Calculated properties

* ordered Na$_{0.25}$Li$_{0.75}$H in Pm$\bar{3}$m, Hg$_{\mathrm{Na}}$ center, 1 in every 8 substituted: LAK total magnetic moment per cell 1 μB, maximum local spin moment 0.346 μB
* 2H-LiNbS$_{2}$ in P6$_{3}$/mmc, Br$_{\mathrm{S}}$ center, doped with 6.25% bromine: DFT (PBE) (remark: doubtful) total magnetic moment per cell 0.009 μB, maximum local spin moment 0.002 μB
* ScGa3Al2N6 in P3m1, Sn substituting for Al (site 2 of 2), 25% Sn: r2SCAN meta-GGA (remark: doubtful: the moment doesn't fit the electron count, so bands are partly filled on this k-mesh) total magnetic moment per cell 0.781 μB, maximum local spin moment 0.173 μB
* YSc3AlN5 in Cm, neutral Sc vacancy (site 3 of 3), 50-atom cell: r²SCAN+rVV10 (remark: doubtful: the moment doesn't fit the electron count, so bands are partly filled on this k-mesh) total magnetic moment per cell 1.685 μB, maximum local spin moment 0.452 μB
* KCrO2 in C2/m, neutral H interstitial, 32-atom cell: PBE+U total magnetic moment per cell 1 μB, maximum local spin moment 3.660 μB
* MoS$_{2}$, Fe$_{\mathrm{Mo}}$ center in a sheet, 1 in every 12 substituted: DFT (PBEsol) total magnetic moment per cell 2 μB, maximum local spin moment 1.184 μB
* ordered BiSbS$_{1.5}$Te$_{1.5}$, Cl$_{\mathrm{S}}$ center (next to 3 Sb) in a sheet, 1 in every 6 substituted: DFT (PBEsol) (remark: doubtful) total magnetic moment per cell 0.298 μB, maximum local spin moment 0.021 μB
* Cs$_{2}$SnI$_{6}$ in Fm$\bar{3}$m, V$_{\mathrm{Sn}}^{×}$ center, 36-atom supercell: r²SCAN+D3(BJ) total magnetic moment per cell 4 μB, maximum local spin moment 0.571 μB
* Sr$_{2}$ZnN$_{2}$ in I4/mmm, Bi$_{\mathrm{Sr}}$ center, 1 in every 10 substituted: DFT (PBEsol) total magnetic moment per cell 0.999 μB, maximum local spin moment 0.198 μB
* vacancy-ordered double perovskite Cs2MoCl6 in Fm-3m, neutral Cl interstitial, 36-atom cell: DFT (PBE) total magnetic moment per cell 7 μB, maximum local spin moment 1.389 μB
* ScTeCl, Si$_{\mathrm{Sc}}$ center in a sheet, doped with 14.3% silicon, biaxially strained in-plane by +1%: DFT (PBE) total magnetic moment per cell 1 μB, maximum local spin moment 0.209 μB
* A-type La$_{2}$O$_{3}$, La$_{\mathrm{i}}^{×}$ center, 30-atom supercell: DFT (PBE) (remark: doubtful: the moment doesn't fit the electron count, so bands are partly filled on this k-mesh) total magnetic moment per cell 0.625 μB, maximum local spin moment 0.058 μB
* ordered Hf$_{0.5}$Zr$_{0.125}$Ti$_{0.375}$S$_{2}$ in P$\bar{3}$m1, Hf$_{\mathrm{i}}^{×}$ center, 24-atom supercell: HSE06 hybrid DFT (remark: doubtful) total magnetic moment per cell 0.494 μB, maximum local spin moment 0.048 μB
* ordered W$_{0.75}$Mo$_{0.25}$S$_{2}$ in P$\bar{6}$m2, Ta$_{\mathrm{W}}$ center (site 1 of 2), doped with 11.1% tantalum: PBE+D3(BJ) (remark: doubtful) total magnetic moment per cell 0.121 μB, maximum local spin moment 0.020 μB
* Zn3Al2S6 in R3, In substituting for Zn, 1 in 9: r²SCAN+rVV10 total magnetic moment per cell 1 μB, maximum local spin moment 0.270 μB
* NbFeSb in F$\bar{4}$3m, V$_{\mathrm{Fe}}^{×}$ center, 24-atom supercell: DFT (PBEsol) (remark: doubtful: the moment doesn't fit the electron count, so bands are partly filled on this k-mesh) total magnetic moment per cell 1.779 μB, maximum local spin moment 0.151 μB